Simulation summary

Formula & Space group & Case & Theory & Remark & Result \\
\hline
bare GaAs(110) surface & - & surface As atom (bonded to 3 Ga, and to Al of the adsorbate; 0.2 Å below the adsorbate-free surface's top heavy atom) beside intact adsorbed AlEt3, coverage = 0.74/nm2 & r2SCAN+rVV10 & partly dissociated, with a bond stretched by over 18% & d$_{min}$(As–Ga) 2.43 Å; longest As–Ga bond length 2.50 Å; As(surface)-Al(adsorbate) bond distance 2.52 Å \\
amorphous Ga-Zn oxide (Ga:Zn = 5:1) & - & Ga atom (with a share of the trapped electrons; neighbours O at 1.84, 1.89 and 1.93 Å; nearest metal Ga at 2.39 Å; 2.46 Å from the defect) at an O vacancy holding one H (charge -1; as H on metal; the missing O was bonded to 3 Ga; nearest metals Ga at 1.9 Å, Ga at 2.0 Å, Ga at 2.5 Å, Ga at 2.9 Å and Zn at 3.0 Å) & LAK on r2SCAN geometries & such values missed their lab check; a learned potential made the glass; metals trap two of the electrons; includes a lasting rearrangement of the glass & ⁷¹Ga C_Q 19.6 MHz; quadrupolar asymmetry parameter η$_{Q}$ 0.55 \\
surface obtained by adding 12.6 F atoms per nm² to bare Al(100) & - & recoil ejection of AlF from the surface, kick along the outward normal to the group AlF as a whole with ligands that it shared with its neighbours, which has 5 Al-F, 2 Al-Al and 1 F-Al bonds to the surface and whose Al lies 1.16 Å below the highest atom, 1.27 nm² cell at 0 K, one trajectory after a recoil of 13.35 eV & r2SCAN molecular dynamics & - & maximum magnitude of the restoring force acting on the outgoing AlF 8.51 eV/Å; AlF rise at max. force 0.61 Å; AlF desorption angle, measured from the normal as it comes clear 52 degrees; translational kinetic energy of AlF parallel to the surface at the moment of escape 0.48 eV; rovibrational kinetic energy of AlF as it clears the surface 0.86 eV; total kinetic energy of the slab atoms at the moment the AlF comes clear 2.52 eV \\
dissociation of adsorbed PF$_{3}$ into adsorbed PF$_{2}$ and F on Rh(100) & - & - & RPBE//rev-vdW-DF2 & not checked against measurements & reaction energy at infinite separation of the adsorbed species 0.24 eV \\
gaseous Rh(SiH3)(CO) & - & name: carbonyl(silyl)rhodium & binary-encounter-Bethe (BEB) theory on G0W0 levels//ωB97X-D3(BJ) & not checked against measurements & total EI cross section (50 eV) 14.4 Å²; total EI cross section (70 eV) 14.9 Å²; total EI cross section (100 eV) 14.5 Å²; total EI cross section (200 eV) 11.6 Å²; total EI cross section (500 eV) 6.89 Å²; total EI cross section (1000 eV) 4.19 Å² \\
Ru & P6$_{3}$/mmc, No. 194 & Si_Ru + N_i defect complex, supercell of 96 sites, d$_{pair}$ = 1.71 Å, no host neighbors in common, CN(N–Ru) = 4 & r2SCAN & not checked against measurements; the interaction reaches far, so further shells and periodic images may matter & E$_{bind}$ (> 0 attractive, < 0 repulsive) 0.495 eV \\
HfSSe (S-Hf-Se from the bottom) on SnS$_{2}$ bilayer as its top layer slides from the AbC AcB into the AbC BaC stacking & - & anion positions in capital letters, lowest plane first, strained to remove the lattice mismatch & r2SCAN+rVV10 & not checked against measurements & in-plane lattice parameter a 3.671 Å; isotropic in-plane strain imposed on the SnS$_{2}$ layer 0.43 %; biaxial strain of the HfSSe (S-Hf-Se from the bottom) layer -0.43 %; magnitude of the vacuum-level difference across a freestanding HfSSe layer on this lattice 0.047 V; shift in the vacuum electrostatic potential step, Δ(V$_{above}$ − V$_{below}$) -31.7 mV; 2D ferroelectric polarization (half the magnitude of the out-of-plane dipole change per area on switching) 0.140 pC/m \\
initially bare TiN(100), after adding 8.4 Cl per nm² & - & one impact of a neutral 25 eV Ar atom, projectile launched perpendicular to the surface, aimed to miss chlorine at height 2.2 Å by 1.36 Å and nitrogen at depth 0.3 Å by 1.01 Å, 0 K substrate, negative depths lie above the highest host atom & r2SCAN molecular dynamics & one trajectory, not a mean & PE gain (t = 192.8 fs) 10.04 eV; PE gain (t = 234.9 fs) 9.41 eV \\
hydroxylated hexagonal La2O3(0001), with 10.0 OH per nm² & - & surface O atom (bonded to H and 2 La; donating an H bond to S; 0.1 Å below the adsorbate-free surface's top heavy atom; one of 2 alike) beside reacted H2S (split into SH (on La) and H (on O)), coverage 0.83 per nm² & r2SCAN on r2SCAN+rVV10 geometries & one of several forms of this termination; the surface is metastable, as it has a lower form; other products may be lower; a little less sure, as it converged slowly & Bader charge of O with the core hole (hole charge included) -0.87 e \\
HF$_{2}$⁻-induced Si–Si cleavage of SiF$_{3}$-SiH$_{2}$F in water (cluster model for Si) & - & with 3 extra explicit water molecules and 1 M etchant, via an associative route & ωB97M-V/C-PCM//B3LYP-D4 & this method missed its lab check; the change with temperature is unreliable & common logarithm of the transition-state theory (TST) rate per bond per second in 1 molar etchant at 80 °C 3.8 \\
AlN(10-10), with one NH2 on each top Al and one H on each top N & - & band of the Al-N stretch of NH2 bonded to Al and Hf (one mode per cell) at the reacting site before the step N-H* + N-Hf(NH2)3* → (N)2Hf(NH2)2* + NH3 (earlier: HfCl4 binds at N-H and loses Cl as HCl, then NH3 replaces the grafted group's Cl with NH2, releasing HCl (three times)), 0.9 nm² cell & rev-vdW-DF2 & - & average length of the stretching bonds 1.887 Å \\
HfSi & Pnma & interstitial N next to a vacancy of Hf & PBEsol & not checked against measurements & formation energy above that of the most favorable N site, at the Hf-rich extreme where the formation energy of a native defect falls to zero 6.29 eV; formation energy above that of the most favorable N site, at the Si-rich extreme where the formation energy of a native defect falls to zero 0.19 eV; defect formation energy relative to the lowest-energy N site, with chemical potentials halfway between their extremes 2.51 eV \\
NH$_{2}$- and H-passivated Si(100)-2×1 (one of each per dimer, NH$_{2}$ lining one side of the row and H the other) & - & surface N atom (bonded to 2 H, and to C of the adsorbate; 0.8 Å above the adsorbate-free surface's top heavy atom; one of 2 alike) beside reacted hexafluorobutadiene (turned into C4H4F6N2 (with H4N2 from the slab, on Si)), coverage = 0.85/nm2 & HSE06 ΔSCF on r2SCAN+rVV10 geometries & its lab check passed, but had no case like this; other products may be lower & N 1s core-level binding energy (CLBE, from the surface's pre-adsorption vacuum level, aligned to one measured peak) 404.21 eV \\
silicon-rich hydrogenated amorphous silicon nitride (SiN:H) with 13% H (modelled as Si52N56H16) & - & reaction Si-H + HBr → Si-Br + H2 of one molecule with one Si-H bond, at one 1.48 Å bond picked for a low transition state, with the attacked Si bonded to 1 H and 3 N, and the leaving H to 1 Si, in the product & r2SCAN+rVV10 & the glass is a bond-switching model & Si–Br distance (attacked atom to the molecule's Br) 2.25 Å \\
monoclinic Ga$_{2}$O$_{3}$ & - & C at an interstitial site, defect charge of +4 & PBEsol & rough, as a distortion around the defect is nearly unstable & spring constant for stretching between carbon and the closest oxygen atom 43.7 eV/Å²; k$_{stretch}$(C–O) for the 2nd–3rd closest O atoms to C 27.1 eV/Å² \\
a Ge vacancy near the interface of SiO2 on relaxed Si0.25Ge0.75(001) & - & 4.7 Å into the Si0.25Ge0.75 from interface 2, at a site bonded to 3 Ge + 1 Si & HSE06 & one site in one model; the carrier is trapped on other atoms nearby & net spin magnetic moment in charge state +1 1 Bohr magnetons; smallest Ge-Ge interatomic distance across the vacant site (charge state +1) 3.33 Å; highest Hirshfeld atomic spin density, on Ge, q = +1 0.36 Bohr magnetons \\
β-Si3N4(10-10) with 4.5 NH2 and 4.5 NH per nm² & - & etch step (*N)2SiF2 + HCl(g) → (*N)SiClF2 + *NH (HCl breaking the Si-N back bond; once the site has reacted with 1 HF), 1.32 nm² cell & HSE06-D3(BJ)//r2SCAN+rVV10 & not checked against measurements & energy of reaction (infinitely separated reactants to product) -0.51 eV \\
the aqueous cleavage of the Si-Si bond of Si(SiH3)F2-SiH3 (a cluster model of silicon) by water & - & 2 further explicit waters, in pure water, associative path & ωB97M-V/C-PCM//B3LYP-D4 & this method missed its lab check; the change with temperature is unreliable & log10 of the reaction rate per bond in 1/s from the Eyring equation for pure water at 80 °C -4.0; log10 of the reaction rate per bond in 1/s from the Eyring equation for pure water at 160 °C -2.5 \\
gaseous SiHF2I & - & name: difluoroiodosilane & G0W0@ωB97X-D3(BJ)//ωB97X-D3(BJ) & - & electron binding energy of occupied level 7, numbered downward from the highest with degenerate levels taken together 17.5 eV; electron binding energy of occupied level 8, numbered downward from the highest with degenerate levels taken together 18.1 eV; electron binding energy of occupied level 9, numbered downward from the highest with degenerate levels taken together 19.9 eV \\
amorphous ternary oxide containing indium and gallium in a mole ratio of 1 to 1 & - & O atom (bonded to 2 In and 1 Ga at 1.81 to 2.13 Å), defect-free, melt-quenched sample 8 & LAK on r2SCAN geometries & such values missed their lab check; a learned potential made the glass & ¹⁷O QCC (C_Q) 5.35 MHz \\
RuCl2(CO)3* → RuCl(CO)3* + Cl* on Al/Ru-terminated RuAl(110) & - & - & RPBE//rev-vdW-DF2 & this method puts whole depositions too far uphill & reaction energy at infinite separation of the adsorbed species -0.50 eV \\
acetic acid adsorbed on fluorinated α-Al2O3(1-102), with 8.2 terminal F and 8.2 bridging F per nm² & - & not dissociated, surface concentration 0.82E14 cm-2 & r2SCAN+rVV10 & not checked against measurements; the surface is metastable, as it has a lower form; a bond of the surface opens & adsorption energy E$_{ads}$ (negative = exothermic) -2.51 eV \\
amorphous oxide with a metal composition of In:Ga:Zn = 3:2:1 & - & O atom (bonded to 2 In and 1 Ga at 1.82 to 2.20 Å), defect-free, melt-quenched sample 5 & r2SCAN with semicore states & such values missed their lab check; a learned potential made the glass; the sign means little, as η is near 1 & ¹⁷O QCC (C_Q) 4.23 MHz \\
oxidative addition reaction Ir(Me-amd)(CO)$_{2}$(g) + SiH$_{2}$Cl$_{2}$(g) → IrH(Me-amd)(SiHCl$_{2}$)(CO)$_{2}$(g) & - & Me-amd: N,N'-dimethylacetamidinate & transition-state theory with Eckart tunneling on PW6B95-D3(BJ)//ωB97X-D3(BJ) & the same calculation in ωB97M-V missed its lab check on rates; may be far slower at low pressure & log10(k$_{∞}$/cm³ molecule⁻¹ s⁻¹) at 100 °C -19.7; log10(k$_{∞}$/cm³ molecule⁻¹ s⁻¹) at 200 °C -18.8; log10(k$_{∞}$/cm³ molecule⁻¹ s⁻¹) at 300 °C -18.2; log10(k$_{∞}$/cm³ molecule⁻¹ s⁻¹) at 400 °C -17.8 \\
wurtzite ZnO & P6$_{3}$mc, No. 186 & Pt incorporated on the Zn sublattice, neutral, 2 unpaired electrons, off-centre Pt, 1×10²⁰ cm⁻³ defects, direction-averaged & r2SCAN + T-matrix and Boltzmann transport & this method missed its lab check; leaves out scattering by the defect's spin or reorientation; rough, as an atom is too loosely held to be harmonic & κ$_{L}$ (300 K, defect mass perturbation only) 30.7 W/m·K; κ$_{lat}$ at room temperature with the defect modeled as a pure force-constant perturbation 26.4 W/m·K \\
GeCl + SiCl$_{4}$ abstraction channel of the gas-phase GeCl$_{2}$ + SiCl$_{3}$ reaction & - & - & r2SCAN-D4//ωB97X-D3(BJ) & the same calculation in ωB97M-V missed its lab check on activation energies; the saddle lies below the separated products & ΔH‡(298 K) relative to separated reactants on the doublet surface -34.8 kJ/mol \\
gas-phase dissociative ionization e⁻ + Mn(EtCp)(OH) → Mn(OH) + EtCp⁺ + 2 e⁻ & - & - & PBE0-D3(BJ)//ωB97X-D3(BJ) & not checked against measurements; a ground state's spin is unsure & E$_{th}$ (thermochemical, 0 K) 10.92 eV \\
amorphous In-Ga-Zn oxide (In:Ga:Zn = 1:2:1) & - & Ga atom (bonded to 4 O; 3.50 Å from the defect) at interstitial H (charge -1; as H on metal; nearest metals Ga at 1.6 Å, Ga at 2.7 Å, Zn at 2.7 Å, Zn at 3.0 Å and Zn at 3.3 Å) & r2SCAN & such values missed their lab check; a learned potential made the glass; usually not the lowest form at this charge & ⁷¹Ga C_Q -21.4 MHz; quadrupolar asymmetry parameter η$_{Q}$ 0.83 \\
HCl-treated TiO$_{2}$ anatase (001) (bare before treatment, 5.5 HCl/nm² adsorbed) & - & removal of one surface atom as TiCl4(g), 1.28 nm² slab cell & HSE06//r2SCAN+rVV10 & not checked against measurements; a rebuilt layer, which a real surface needn't reach; an upper bound; the starting surface has a lower form & energy cost of removal at the easiest site found, with any ligands abstracted from the surface 2.26 eV \\
*NH$_{3}$ + *I → *NH$_{2}$ + *HI on W(110) & - & - & RPBE//rev-vdW-DF2 & a lower path, on which other bonds change too, may exist & E$_{a}$ relative to separately adsorbed reactants 2.18 eV \\
wurtzite BeO & - & Nb incorporated on the Be sublattice & DD-RSH-CAM & a charge may not be stable & minimum stable charge state -5 e \\
InN(000-1) with co-adsorbed H on surrounding sites & - & reaction C2H5* → C2H5(g) (desorption of a radical) at a surface N atom, θ_H = 0.75 ML, neighbouring N site occupied by H, cell area 1.30 nm² & rev-vdW-DF2//r2SCAN+rVV10 & not checked against measurements & E$_{des}$ 3.73 eV \\